Calculated properties

- Bi4O4TeSe (space group Cmmm): PW91 (remark: doubtful: it includes the strain energy of another functional's geometry) excess enthalpy over a mechanical mixture of I4/mmm Bi$_{2}$O$_{2}$Se and I4/mmm Bi$_{2}$O$_{2}$Te 9.546 meV per atom
- Bi$_{8}$O$_{8}$TeSe$_{3}$ (space group C2/m, No. 12): r2SCAN+D4 excess enthalpy over a mechanical mixture of I4/mmm Bi$_{2}$O$_{2}$Se and I4/mmm Bi$_{2}$O$_{2}$Te 5.998 meV per atom